At the r2SCAN level, an interstitial ruthenium atom (Ru_i) in monoclinic hafnia [P2_1/c] (total magnetic moment 1 μB for q = +1 and 0 μB for q = 0) (remark: the host also self-traps holes; such energies were too low in their lab check) shows an E_em^vert (h⁺ capture, initial q = 0) of 2.17 eV and a vertical excitation energy from the VBM to the defect level, initial charge state +1 of 3.94 eV.
At the HSE06 level, a gallium dopant on a silicon site (Ga_Si) in α-quartz silicon dioxide [P3_221] (total magnetic moment 1 μB for q = 0 and 0 μB for q = -1) (remark: such energies were too low in their lab check) shows a vertical emission energy for radiative capture of an electron by the defect in charge state 0 of 4.81 eV, a vertical photoionisation energy for electron release from charge state -1 of 7.31 eV, an E_em^vert (h⁺ capture, initial q = -1) of 0.52 eV and a vertical excitation energy from the VBM to the defect level, initial charge state 0 of 3.01 eV.